According to r2SCAN, Zn4In3HgAl4 (I4mm) has a mean atomic volume of 19 Å^3/atom.
According to HSE06, ordered Hg0.5Mg0.5Se (Pmc21) ((001)-plane biaxial strain: +2.4%) has a minimum optical phonon frequency ω_min at the Γ point (imaginary modes negative) of 24.47 cm^-1.
At the BEEF-vdW level, TiVTa2O8 (Imm2) shows a net spin moment of 0.2 μ_B/atom.
At the PBEsol level, PbN3Cl (P21/m) shows a lattice constant a of 5.380 Å, a b-axis length of 4.180 Å, a c of 7.549 Å, a mass per unit volume of 5.669 g/cm^3, a mean nearest-neighbour (NN) spacing of 1.839 Å and a β angle of the conventional unit cell of 100.8 deg.
At the r2SCAN+SOC level, MoPd5 (P-62m) shows a mean atomic volume of 15 Å^3/atom.
At the r2SCAN+D3(BJ)-ATM level, LaZrBiO6 (P312) shows a minimum optical phonon frequency ω_min at the Γ point (imaginary modes negative) of 78.33 cm^-1, an orientationally averaged electronic relative permittivity εr,∞ of 4.444, an isotropically averaged refractive index n(λ → ∞) of 2.108 and an optical anisotropy Δn (ne − no) of -0.239.
According to r2SCAN, Zr2Tl (I4/mmm) has an E_form of -0.1 eV per atom.
According to HSE12s, TaVGe (P-62m) (remark: doubtful: it includes the strain energy of another functional's geometry) has a total energy with respect to the P4/nmm structure of -106.1 meV atom⁻¹.